formula, space group, functional, result
Hf3MoC2Si2, P3m1, r2SCAN+rVV10, calculated band gap 0.00 eV
ordered LaCo2BSi0.5Ge0.5, "Amm2, No. 38", hybrid DFT (HSE06), volume 14.9 Å³ per atom